Simulation summary

formula & system & theory & remark & binding energy to the surface (negative if bound) [eV] \\
\hline
Mo(CO)6 adsorbate on non-crystalline SiO2 with an areal density of 4.1 OH groups per nm² & coverage 0.69 per nm², intact & r²SCAN+rVV10 & this method missed its lab check; one small patch, and a learned potential made the glass; the surface is metastable, as it has a lower form & -0.76 \\